DFT results

clean β2(2×4) reconstruction of InAs(001), reaction Ga(CH3)3(g) → Ga(CH3)2* + CH3* (dissociative adsorption; Ga(CH3)2 goes to the As atom and CH3 to the In atom) at a threefold atom at the trench's edge and the dimer atom that it bears (bare In and bare As), 2.96 nm² cell / RPBE//r²SCAN+rVV10 (remark: r2SCAN+rVV10 missed its lab check on barriers) / activation barrier relative to the adsorbed state: 0.03 eV / saddle-point energy relative to the separated reactants: 0.28 eV / Ea,rev: 0.43 eV / overall barrier height, largest energy difference between any state and a later, higher one: 0.28 eV
hexagonal La2O3 with a bare (0001) surface, C atom (in C3H9Si; bonded to 3 H and Si; one of 3 alike) of reacted SiMe3Cl (split into C3H9Si (on O) and Cl (on La)), coverage 0.83 per nm² / r²SCAN ΔSCF on r²SCAN+rVV10 geometries (remark: its lab check passed, but had no case like this; other products may be lower; a little less sure, as it converged slowly) / C 1s binding energy (referenced to the vacuum level of the adsorbate-free surface, calibrated to one measured line): 288.98 eV